Calculated properties

4H-SiC in P6_3mc, no. 186, Mn on the Si site (MnSi), 4H polytype, charge 0, spin 3/2, on the hexagonal site of Si, about C3v symmetry, nucleus: C with 4 Si at 1.87 to 1.89 Å, 4.76 Å from the atom with the most spin, mean of 3 alike by r2SCAN on HSE06 geometries (remark: may be spin-contaminated; in a test radical the isotropic part was over 25% off the all-electron value) => isotropic ¹³C hyperfine coupling a 2.24 MHz, axial ¹³C hyperfine coupling b (A∥ = a + 2b) 0.35 MHz
C in Fd-3m, Cu on C's site, charge +1, spin 1, about C3v symmetry, nucleus: C with 3 C at 1.49 to 1.52 Å and 1 Cu at 1.79 Å, 1.79 Å from the atom with the most spin, mean of 3 alike by PBEsol on HSE06 geometries => isotropic ¹³C hyperfine coupling a 15.4 MHz, axial ¹³C hyperfine coupling b (A∥ = a + 2b) 18.5 MHz, net spin on the atom (in its Voronoi cell) 0.298 electrons